DFT results

| formula | space group | system | method | remark | result |
|---|---|---|---|---|---|
| VNbO4 (vanadium niobium oxide) | Cmmm, orthorhombic | - | LDA | - | formation energy -2.8 eV per atom |
| SbVO3F | P21/c, monoclinic | - | PBE+U | - | lattice constant a 5.318 Å; lattice constant b 5.000 Å; lattice constant c 13.20 Å; β of the conventional cell 106.1 ° |
| ordered In0.75Ga0.25N | P3m1, trigonal | - | PET-MAD-S 1.6 (machine-learned potential) | - | volume 15 Å³ per atom |
| wurtzite Si0.5Ge0.5 | - | uniaxially strained by -2.25% along [1-100] | Tersoff (force field) | - | energy relative to the unstrained cell 4.945 meV/atom; uniaxial stress, positive in tension -3.272 GPa |
| ordered Sn0.5Si0.5O2 | Cmmm, orthorhombic | - | PW91 | - | calculated band gap 1.9 eV |
| KLaPdO3 (potassium lanthanum palladium oxide) | C2/m, monoclinic | - | GGA-PBE | doubtful | mean electron effective mass 0.45 electron masses |
| ordered PbHf0.5Ti0.5O3 | P4mm, tetragonal | - | GGA-PBE | - | calculated band gap 2.5 eV |
| Ru-Co-Ni-Al compound RuCoNiAl6 | P3m1, trigonal | - | r²SCAN | - | density of states within about 0.2 eV of the Fermi level 0.492 states/eV per atom |
| TiAl | P-6m2 | -3% biaxial strain in the (0001) plane | LDA | - | volume 15 Å³ per atom |
| ordered Ge0.75Si0.25 | P63mc, hexagonal | - | MACE-MPA-0 (machine-learned potential) | without LO-TO splitting | highest zone-center phonon frequency 343 cm⁻¹ |
| In6P3As2Sb | P1, triclinic | - | MACE-MPA-0+D3(BJ) (machine-learned potential) | - | lowest optical phonon at the zone centre (negative if imaginary) 38.70 cm⁻¹ |
| SrZrO3 | Imma | -0.8% biaxial strain in the (001) plane | GGA-PBE | - | longest distance from Zr to its first shell of neighbours 2.101 Å; strain normal to the (001) plane 0.516 % |
| IrPtNi2Si4 (iridium platinum nickel silicide) | Pm, monoclinic | - | PET-OMat-S (machine-learned potential) | - | formation energy -0.6 eV per atom |
| HfZrNb3CN4 | Imm2, orthorhombic | - | r²SCAN+rVV10 | - | calculated band gap 0.0 eV |
| HfSi4C5 | I-4, tetragonal | - | GGA-PBEsol | - | volume 11 Å³ per atom |
| Ba3SrNb2O9 (barium strontium niobium oxide) | P-3m1, trigonal | - | r²SCAN+rVV10 | - | calculated band gap 3.4 eV |